Within DFT (r2SCAN), an In atom (bonded to 5 O; to 6 O without the defect; 2.74 Å from the defect) at interstitial H (charge +1; as a hydroxyl; nearest metals In at 2.5 Å, In at 2.6 Å, In at 2.7 Å, In at 2.7 Å and In at 2.7 Å) in glassy In2O3 (remark: such values missed their lab check, which had only other elements; a learned potential made the glass) is found to have a C_Q(¹¹⁵In) of 371 MHz and an electric field gradient asymmetry parameter of 0.35.
Within PBEsol on HSE06 geometries, a Cr dopant on a Si site in α-quartz silica [P3221] (charge -1, spin 3/2, about C2 symmetry, nucleus: Si with 4 O at 1.57 to 1.63 Å, 3.2 Å from the atom with the most spin, mean of 2 alike) is found to have a site spin magnetisation (Voronoi-cell integration) of 0.011 electrons.
Within HSE06 on r2SCAN geometries, an O atom (bonded to 2 In and 2 Zn; 3.42 Å from the defect) at interstitial H (charge -1; as a hydroxyl; nearest metals Zn at 2.6 Å, In at 2.7 Å, In at 2.7 Å, Zn at 2.9 Å and In at 2.9 Å) in non-crystalline In–Ga–Zn oxide with [In]:[Ga]:[Zn] = 2:1:2 (remark: such values missed their lab check; a learned potential made the glass; it may ionize in a larger cell; metals trap two of the electrons, and in HSE06 such forms are almost never as stable as charge +1) is found to have a ¹⁷O QCC (C_Q) of 1.39 MHz.
Al(CH3CH(CH2)CH3)2(EtCp) adsorbed on Al-terminated RuAl(100) was studied in rev-vdW-DF2 (remark: this method missed its lab check on binding energies), where its adsorption free energy in the harmonic approximation at 200 °C and 10 Pa equals -0.47 eV, its adsorption free energy in the harmonic approximation at 300 °C and 10 Pa equals -0.14 eV and its adsorption free energy in the harmonic approximation at 400 °C and 10 Pa equals 0.18 eV.
Within r2SCAN ΔSCF on HSE06 geometries, a Si atom (bonded to 2 O at 1.61 to 1.65 Å and 2 C at 1.89 to 2.10 Å; 1.4 Å from the defect's centre; 0.5 Å into the amorphous SiO2 from the interface) at an O vacancy (charge 0; 0.6 Å into the amorphous SiO2 from the interface) in a stack of SiO2/4H-SiC(11-20) (remark: atoms' shifts narrowly missed their lab check; one small model of the interface; the frozen core made Si's shifts 12% too large in test molecules) is found to have a ΔE_B(Si 2p) relative to the same atom in the defect-free system of 0.09 eV.
N_O in low-density a-InGaZnO4 (4.75 g/cm³) (O site originally coordinated by three Zn at 1.95, 2.00 and 2.05 Å and one In at 2.06 Å) was studied in hybrid DFT (HSE06) (remark: a learned potential made the glass; not checked against measurements, and a related check on crystals missed; the RPA puts such levels lower in energy; one site in one model), where its (+1/-1) CTL below the CBM equals 0.76 eV.
An O atom (bonded to 1 Si at 1.62 Å and 1 Hf at 2.03 Å with an angle of 124°; 2.9 Å from the defect's centre; 0.8 Å into the amorphous HfO2 from the SiO2/HfO2 interface nearest the channel's upper face) at an O vacancy (charge 0; 1.6 Å into the amorphous SiO2 from the SiO2/HfO2 interface nearest the channel's upper face) in a stack of Si(110)/SiO2/HfO2 stack was studied in hybrid DFT (HSE06) (remark: one small model of the interface), where its IAO-derived net atomic charge q(O) in the ground state equals -0.89 e.
Within rev-vdW-DF2//r2SCAN+rVV10, the reaction PH2C(CH3)3(g) → PHC(CH3)3* + H* (dissociative adsorption; PHC(CH3)3 goes to the In atom and H to the P atom) at two top atoms that surface each other across a trough (bare In and bare P) on clean InP(110) surface (slab area 1.47 nm² per cell) (remark: r2SCAN+rVV10 missed its lab check on barriers) is found to have an activation energy from the adsorbed state of 0.61 eV, a relative energy of the TS (separated reactants = 0) of -0.43 eV and a reverse barrier of 0.12 eV.